DFT results

formula & symmetry & system & functional & remark & on-site force constant of As (softest direction) [eV/Å²] & on-site force constant of As (intermediate direction) [eV/Å²] & on-site force constant of As (stiffest direction) [eV/Å²] \\
\hline
baddeleyite-type hafnium oxide & - & arsenic substitutional on oxygen, O_3c site, defect charge +5, As relaxed to an interstitial-like position next to the vacated site & HSE06 hybrid DFT & - & 18.7 & 24.5 & 39.4 \\
zinc-blende InP & F-43m & As on In's site, charge +1, 1 unpaired electron & DFT (PBEsol) & from a small supercell, whose images affect the defect strongly & 8.3 & 8.3 & 8.8 \\